[ωB97M-V//ωB97X-D3(BJ)] gas-phase dissociation TaF4(OtBu) → TaF4 + OtBu (remark: not checked against measurements): bond strength (BDE, 0 K) = 4.78 eV
[CCSD(T)//ωB97X-D3(BJ)] gas-phase dissociation GaMe2(PH3) → GaMe(PH3) + CH3 (remark: not checked against measurements): bond strength (BDE, 0 K) = 1.54 eV
[B2GP-PLYP-D3(BJ)//ωB97X-D3(BJ)] gas-phase dissociation nBu → nPr + CH2, parent molecule: butyl radical (remark: not checked against measurements): bond strength (BDE, 0 K) = 4.12 eV
[CCSD(T)//ωB97X-D3(BJ)] the gas-phase dissociation GeHF2Cl → GeHF2 + Cl (remark: not checked against measurements): bond strength (BDE, 0 K) = 4.17 eV
[r²SCAN-D4//ωB97X-D3(BJ)] gas-phase dissociation Ta(NtBu)(OH)2 → Ta(OH)2 + NtBu (remark: not checked against measurements; a ground state's spin is unsure): bond strength (BDE, 0 K) = 5.73 eV
[r²SCAN-D4//ωB97X-D3(BJ)] gas-phase dissociation Me2SO → CH3S(O)CH2 + H, parent molecule: dimethyl sulfoxide (remark: not checked against measurements): bond strength (BDE, 0 K) = 4.08 eV
[r²SCAN-D4//ωB97X-D3(BJ)] Cl atom loss from gaseous CCl2I to form CClI (remark: not checked against measurements): bond strength (BDE, 0 K) = 3.15 eV
[PBE0-D3(BJ)//ωB97X-D3(BJ)] F atom loss from gaseous TaO2F to form TaO2 (remark: not checked against measurements): bond strength (BDE, 0 K) = 5.82 eV
[ωB97M-V//ωB97X-D3(BJ)] gas-phase dissociation TaCpCl4 → TaCl4 + Cp (remark: not checked against measurements): bond strength (BDE, 0 K) = 2.87 eV
[PBE0-D3(BJ)//ωB97X-D3(BJ)] Cl atom loss from gaseous ZrCl2(OH) to form ZrCl(OH) (remark: not checked against measurements; a ground state's spin is unsure): bond strength (BDE, 0 K) = 5.30 eV
[ωB97M-V//ωB97X-D3(BJ)] vapor-phase Si(SiH3)3 splitting into neutral Si(SiH3)2 and SiH3 fragments (remark: not checked against measurements): bond strength (BDE, 0 K) = 2.54 eV
[B2GP-PLYP-D3(BJ)//ωB97X-D3(BJ)] the gas-phase dissociation MoOCl(OEt) → MoOCl + OEt (remark: not checked against measurements; a structure keeps a stray imaginary mode): bond strength (BDE, 0 K) = 4.24 eV
[B2GP-PLYP-D3(BJ)//ωB97X-D3(BJ)] the gas-phase dissociation Rh(MeCp)(cod) → Rh(MeCp) + cod, cod: 1,5-cyclooctadiene (remark: not checked against measurements): bond strength (BDE, 0 K) = 4.28 eV
[r²SCAN-D4//ωB97X-D3(BJ)] the gas-phase dissociation TiF4(CO) → TiF4 + CO (remark: not checked against measurements): bond strength (BDE, 0 K) = 0.14 eV
[PBE0-D3(BJ)//ωB97X-D3(BJ)] gas-phase dissociation RuCpEt(CO)2 → RuEt(CO)2 + Cp (remark: not checked against measurements): bond strength (BDE, 0 K) = 3.64 eV
[ωB97M-V//ωB97X-D3(BJ)] gas-phase dissociation AlMe2(StBu) → AlMe(StBu) + CH3 (remark: not checked against measurements): bond strength (BDE, 0 K) = 3.59 eV
[r²SCAN-D4//ωB97X-D3(BJ)] gas-phase dissociation GaMe2(OAc) → GaMe2 + OAc (remark: not checked against measurements): bond strength (BDE, 0 K) = 4.67 eV
[PBE0-D3(BJ)//ωB97X-D3(BJ)] vapor-phase Mo(CO)(NH3) splitting into neutral Mo(CO) and NH3 fragments (remark: not checked against measurements): bond strength (BDE, 0 K) = 1.17 eV
[ωB97M-V//ωB97X-D3(BJ)] gas-phase dissociation SiMeCl → SiMe + Cl (remark: not checked against measurements): bond strength (BDE, 0 K) = 4.64 eV
[CCSD(T)//ωB97X-D3(BJ)] H atom loss from gaseous CF3SH to form CF3S, parent molecule: trifluoromethanethiol (remark: not checked against measurements): bond strength (BDE, 0 K) = 3.85 eV
[r²SCAN-D4//ωB97X-D3(BJ)] Br atom loss from gaseous IrBr(CO)3 to form Ir(CO)3 (remark: not checked against measurements): bond strength (BDE, 0 K) = 3.45 eV
[ωB97M-V//ωB97X-D3(BJ)] gas-phase dissociation HfCp2(OH) → HfCp(OH) + Cp (remark: not checked against measurements; spin-contaminated): bond strength (BDE, 0 K) = 4.33 eV
[r²SCAN-D4//ωB97X-D3(BJ)] the gas-phase dissociation Si(O)H(OH) → SiO(OH) + H (remark: not checked against measurements): bond strength (BDE, 0 K) = 3.55 eV
[B2GP-PLYP-D3(BJ)//ωB97X-D3(BJ)] gas-phase dissociation HfCl2(OEt) → HfCl(OEt) + Cl (remark: not checked against measurements; the spin-orbit correction may lower a closed shell slightly too much): bond strength (BDE, 0 K) = 5.10 eV
[PBE0-D3(BJ)//ωB97X-D3(BJ)] the gas-phase dissociation RuI2(CO) → RuI(CO) + I (remark: not checked against measurements; a ground state's spin is unsure): bond strength (BDE, 0 K) = 2.52 eV
[PBE0-D3(BJ)//ωB97X-D3(BJ)] the gas-phase dissociation NHtBu → tBu + NH, parent molecule: tert-butylaminyl radical (remark: not checked against measurements): bond strength (BDE, 0 K) = 3.20 eV
[PBE0-D3(BJ)//ωB97X-D3(BJ)] vapor-phase Cr(CO)5 splitting into neutral Cr(CO)4 and CO fragments (remark: not checked against measurements): bond strength (BDE, 0 K) = 1.78 eV
[ωB97M-V//ωB97X-D3(BJ)] gas-phase dissociation GeCl2(NMe2)2 → GeCl2(NMe2) + NMe2 (remark: not checked against measurements): bond strength (BDE, 0 K) = 3.00 eV
[PBE0-D3(BJ)//ωB97X-D3(BJ)] gas-phase dissociation TeCl(NMe2) → TeCl + NMe2 (remark: not checked against measurements): bond strength (BDE, 0 K) = 1.90 eV
[r²SCAN-D4//ωB97X-D3(BJ)] gas-phase dissociation Hf(OtBu)2 → Hf(OtBu) + OtBu (remark: not checked against measurements): bond strength (BDE, 0 K) = 5.00 eV
[PBE0-D3(BJ)//ωB97X-D3(BJ)] the gas-phase dissociation GeH(SiH3) → Ge(SiH3) + H (remark: not checked against measurements): bond strength (BDE, 0 K) = 2.78 eV
[B2GP-PLYP-D3(BJ)//ωB97X-D3(BJ)] gas-phase dissociation AlMe(NMe3) → Al(NMe3) + CH3 (remark: not checked against measurements): bond strength (BDE, 0 K) = 2.88 eV